According to r2SCAN meta-GGA, a Ga atom (bonded to 5 O; to 6 O without the defect; 2.65 Å from the defect) at interstitial H (charge -1; as a hydroxyl; nearest metals Ga at 2.4 Å, Ga at 2.5 Å, Ga at 2.5 Å, Ga at 2.6 Å and Ga at 2.7 Å) in amorphous Ga2O3 (remark: not checked against measurements; a learned potential made the glass; metals trap two of the electrons, and in HSE06 such forms are almost never as stable as charge +1; includes a lasting rearrangement of the glass; without the cell's charged background, about 0.2 eV higher per unit of positive charge; with the core hole its sign may differ) has an initial-state Ga 1s binding-energy shift (relative to its element's mean in the defect-free film) of 0.32 eV and an initial-state Ga 1s binding-energy shift (relative to the same atom without the defect) of 0.29 eV. At the r2SCAN+rVV10 level, the (111) surface of non-polar orthorhombic (Pbcn) Hf0.5Zr0.5O2 (with water at a chemical potential of -1.5 eV from a free molecule's energy at 0 K, lowest termination found) (remark: not checked against measurements) shows a water coverage of 4.1 H2O per nm². According to rev-vdW-DF2, the reaction Ru(Me-amd)2(CO)2* → Ru(CH3NC(CH3)NCH2)(Me-amd)(CO)2* + H* on Ru(0001) (Me-amd: N,N'-dimethylacetamidinate) has a C-H distance in the transition state (breaking bond) of 1.51 Å, a magnitude of the transition state's imaginary frequency (rigid slab) of 981 cm-1, a net Bader charge on the adsorbate in the transition state of -0.98 e and a zero-point correction to the forward barrier of -0.17 eV. According to r2SCAN on r2SCAN+rVV10 geometries, a C atom (bonded to 3 H and C; 2.1 Å above the adsorbate-free surface's top heavy atom) of intact adsorbed InEt3 on clean amorphous InGaZnO4 surface (adsorbed at a surface density of 0.86 × 10¹⁴ per cm²) (remark: one small patch, and a learned potential made the glass; at best metastable, as a reacted form is lower) has a Bader charge of C (ground state) of 0.05 e, a Bader charge of C (with the core hole, counting its charge) of -1.08 e and an adsorbate's gain of Bader electrons with the core hole (which overstates the charge transfer) of 0.11. According to HSE06 ΔSCF on r2SCAN geometries, the C_O–Mg_Hf pair in baddeleyite-type hafnium dioxide (charge +2, on the O site with 3 Hf at 2.04 to 2.14 Å, atom: C with 2 O at 1.31 to 1.34 Å, 1 Mg at 2.34 Å and 2 Hf at 2.41 to 2.61 Å, part of the defect) (remark: such values missed their lab check) has a core-level C 1s binding-energy shift (relative to interstitial C at charge +4) of -3.21 eV. At the rev-vdW-DF2//r2SCAN+rVV10 level, the reaction N-H* + SiH3(NiPr2) → N-SiH3* + HNiPr2 (first ligand exchange) on α-cristobalite SiO2(101) with a surface NH2 density of 4.9 nm⁻² (simulation box cross-sectional area: 1.63 nm2) (remark: not checked against measurements; the surface is metastable, as it has a lower form) shows an adsorption energy before reaction (negative if bound) of -0.61 eV, a reaction energy (from the separated reactants to the separated products) of -0.33 eV, a reaction energy (from the separated reactants to the adsorbed products, before desorption) of -0.52 eV and a desorption energy of the gaseous product of 0.19 eV. At the optB88-vdW//rev-vdW-DF2 level, W(C2H4)Cl4* → WCl4* + C2H4* on W(110) (remark: the same calculation in rev-vdW-DF2 missed its lab check) shows an activation barrier from the adsorbed reactant of 0.58 eV. At the HSE06//r2SCAN+rVV10 level, the reaction HF(g) → HF(surface, split or whole) on fluorinated α-Al2O3(0001) (15.3 bridging F/nm²) after adsorption of 1.5 HF/nm² (periodic surface cell, 1.37 nm² in area) (remark: not checked against measurements; a rebuilt layer, which a real surface needn't reach) shows a mean reaction energy (from zero up to this coverage) of -0.39 eV and a mean reaction energy (from 0.7 per nm² up to this coverage) of -0.73 eV.